Simulation summary

Cu3Ru3Ir2 in P-3m1 by r2SCAN meta-GGA → cell volume per atom 13.2 Å³/atom
V3Ti7Si6 in P-62m, #189, Nb incorporated on the vanadium sublattice (Nb_{V}), 1 of 6 replaced by r2SCAN meta-GGA (remark: doubtful) → net magnetic moment of the simulation cell (spin only) 4.229 Bohr magnetons
RuCd2C6N6 in P-31m, Ga substituting for Cd, 1 in 6 by HSE06 hybrid DFT → theoretical width of the largest electronic gap close to E_F 2.361 eV, theoretical energy gap between occupied and unoccupied states 0.854 eV, net magnetic moment of the simulation cell (spin only) 1 Bohr magnetons, largest local magnetic moment (spin contribution) 0.298 Bohr magnetons
Zn2AuTi, film with its surfaces parallel to the (110) planes, thickness ~9 Å, Ag replacing the outermost Zn atoms by vdW-DF2 → electron work function 4.84 eV
Mo5Se9Te in Cm, #8 by r2SCAN+D3(BJ) → ΔH_f -0.70 eV atom⁻¹
InAu6Hf in C2/m, #12, neutral Au-on-In antisite defect (Au_{In}), 32-site supercell, all Δμ = 0 relative to the elemental phases by PET-OMat-S (machine-learned potential) → E_form 0.39 eV
AgNa2Cl3 in C2/m, #12 by r2SCAN meta-GGA → cell volume per atom 21.7 Å³/atom
ZnCaBa in P4/nmm, #129 by PET-OMAD-S (machine-learned potential) → lowest zone-center optical phonon frequency (negative if imaginary) 32.28 cm^-1